cubic potassium tungsten technetium oxide (K2WTcO6) [Fm-3m] by DFT-r2SCAN => μ_0M_s 0.00 T
rhombohedral strontium erbium oxide (Sr3Er2O6) [R-3c] by DFT-HSE06 (remark: 4f levels left out) => calculated E_g^dir 5.17 eV
cubic Be4OF6 [F-43m] by DFT-PBE => magnetic moment 0.00 μB per atom
rhombohedral lutetium gold selenide (LuAuSe2) [R-3m] by r2SCAN+rVV10 => average volume per atom 28.0 Å³ per atom